Calculated properties

Calculations on a thin (10-10)-oriented layer of FeGa2Al6 (with a thickness of about 12 Å, orientation given in the ordered crystal's own axes) with GGA-PBEsol yield a unit-cell parameter a of 3.265 Å, a lattice constant b of 7.001 Å, an average nearest-neighbor distance of 2.518 Å and a distance between the outermost atomic planes of 10.47 Å.
With r²SCAN, we obtain for a (100) slab of HfTi2N2 (No. 71) (film thickness 4.6 Å) an average nearest-neighbor distance of 2.063 Å, a height difference between the highest and lowest nuclei in the film of 2.957 Å and a closest atom–atom distance of 2.030 Å.
Calculations on Ti4Fe2PdPtSb4 (No. 82) with evGW0@r²SCAN yield a calculated bandgap of 0.97 eV.
With BEEF-vdW, we obtain for Ag6Cu (No. 71) a DOS near EF (about ±0.4 eV) of 0.261 states/eV per atom.
Calculations on Au substituting for Pd in PdNi3GeSi3 (R3) (1 in 4) with r²SCAN yield a DOS near EF (about ±0.4 eV) of 0.392 states/eV per atom.
Calculations on a (11-20) slab of BaCuSb (No. 194) (film thickness 4.5 Å) with HSE yield a calculated Eg (direct) of 1.609 eV.
Calculations on Mn substituting for Au in AuIn2 (Fm-3m) (1 in 8) with LDA (remark: doubtful: a missing or small moment may come from starting with too little spin, or none) yield a DOS near EF (about ±0.4 eV) of 0.458 states/eV per atom.
With TPSS, we obtain for a neutral K vacancy (19-fold site) in KGa3 (F222) (24-atom cell, K-rich) (remark: doubtful: it includes the strain energy of another functional's geometry) a defect formation energy of 0.82 eV.